DFT results

1. Li2PbI4 (Imma): PET-OMat-S (machine-learned potential) (remark: without LO-TO splitting) top optical phonon 243 cm⁻¹
2. V2Al (I4/mmm, tetragonal): HSEsol (remark: without LO-TO splitting) top optical phonon 363 cm⁻¹